| Formula | System | Functional | Remark | Result |
|---|---|---|---|---|
| a-SiO2 with an OH site density of 4.1 sites/nm² | reaction O-H* + WCl5 → O-WCl4* + HCl at a full inhibitor layer of acetic acid (bound by AcOH + OH* → C2H3O2* + H2O; 3.4 per nm²), surface cell area 1.45 nm² | r²SCAN+rVV10 | not checked against measurements; one patch of a glass that a learned potential made; the slab has a lower form | ΔETS (vs. separated reactants) 1.34 eV; activation barrier from the adsorbed state 2.64 eV; change in transition-state energy due to the inhibitor (inhibited − uninhibited, most favorable site on each) 1.89 eV; reaction energy to the adsorbed products, relative to the separated reactants 1.06 eV; overall energy change of reaction from isolated reactants to isolated products -0.20 eV |
| amorphous Al2O3 with 7.2 OH per nm² | reaction [CHO2]* + Mo(CO)6 → [CHO2]Mo(CO)5* + CO at a full inhibitor layer of HCOOH (bound by HCOOH + OH* → CHO2* + H2O; 4.5 per nm²), less one molecule per cell,, 1.11 nm² cell | HSE06-D3(BJ)//r²SCAN+rVV10 | not checked against measurements; an unconfirmed saddle; one patch of a glass that a learned potential made; the slab has a lower form | ΔETS (vs. separated reactants) 0.68 eV; activation barrier from the adsorbed state 1.41 eV |
| bare ruthenium(0001) | reaction Ru(EtCp)2 → C14H17Ru* + H* (by C-H scission; Ru(EtCp)2 = bis(ethylcyclopentadienyl)ruthenium) at a full inhibitor layer of hexamethyldisilazane (bound by SiMe3(NHSiMe3) → Si2C6H18N* + ½ H2; 1.9 per nm²), surface cell area 1.57 nm² | optB88-vdW//r²SCAN+rVV10 | not checked against measurements | ΔETS (vs. separated reactants) 0.43 eV; activation barrier from the adsorbed state 1.34 eV; change in transition-state energy due to the inhibitor (inhibited − uninhibited, most favorable site on each) 2.10 eV; reaction energy to the adsorbed products, relative to the separated reactants 0.04 eV |
| bare tungsten(110) | reaction nPrCOOH → C4H7O2* + H* (by C-H scission; nPrCOOH = butanoic acid), surface cell area 1.13 nm² | optB88-vdW//r²SCAN+rVV10 | r2SCAN+rVV10 missed its lab check on barriers | ΔETS (vs. separated reactants) -1.24 eV |